DFT results

A (100)-oriented surface of Cl4K2Ni (I4/mmm) (11.8 Å slab) was studied in GGA-PBEsol (remark: doubtful), where its density of states within about 0.2 eV of the Fermi energy equals 0.167 states/eV per atom, its spin polarization near the Fermi level equals -38.34 % and its highest spin moment of any atom equals 1.393 μ_B.
S5Se5Sn4Ta (Cm) was studied in r²SCAN+rVV10, where its ΔE_f equals -0.60 eV/atom.
The (0001) surface of Bi2Se3 (R-3c) (9.7 Å film) was studied in GGA-PBEsol, where its conduction band minimum below the vacuum level equals 3.92 eV.
Within vdW-DF-C09, a (100)-oriented surface of GeSi3 (Pmmn) (H-capped slab of thickness 11.7 Å) is found to have a computed min. direct gap of 0.960 eV.
Within HSE06 hybrid DFT, a (001)-oriented surface of Cs2F4V (I4/mmm) (14.6 Å slab) (remark: not the ground state) is found to have an ionization potential (IP) of 2.12 eV.
Within HSE06 hybrid DFT, neutral Ge_Nb in CrSi2-type niobium digermanide (27-atom supercell, Ge-rich conditions) (remark: doubtful: it includes the strain energy of another functional's geometry) is found to have a defect formation energy of 2.92 eV.
Within r2SCAN meta-GGA, neutral V_Au (site 4 of 4) in Au4CuInSn6 (R3) (24-atom supercell) is found to have an average displacement of first-nearest-neighbor atoms away from the defect site of -0.076 Å and a maximum displacement of a host atom from its unrelaxed position of 0.191 Å.
Within r²SCAN+SOC, RuSc6Te2 (P31m) is found to have a density of states within about 0.4 eV of the Fermi energy of 0.897 states/eV per atom.
Within SevenNet-0 (machine-learned potential), Ca2MgTe3 (Immm) is found to have a volume per atom of 30.9 A^3/atom.
Within GGA-PBEsol, a (010)-oriented surface of Ba2Li2S5Zr (C2/m) (4.0 Å slab) is found to have an ionization potential (IP) of 5.34 eV.
A (001)-oriented surface of AlNaSe2 (C2/m) (5.6 Å slab) was studied in r2SCAN meta-GGA, where its computed min. direct gap equals 2.835 eV.
Sb_Si in Ag2CuS4Si (I-4) (1-in-4 replacement) was studied in HSE06 hybrid DFT, where its substitution energy equals 1.22 eV.